First-principles data

compound, space group, case, functional, lattice thermal conductivity within one 100 nm grain (a) [W/(m K)], lattice thermal conductivity within one 100 nm grain (b) [W/(m K)], lattice thermal conductivity within one 100 nm grain (c) [W/(m K)]
ZnGaAlSe₄, "I4̄, #82", calculated at 600 K, DFT-r2SCAN, 2.9, 2.9, 2.3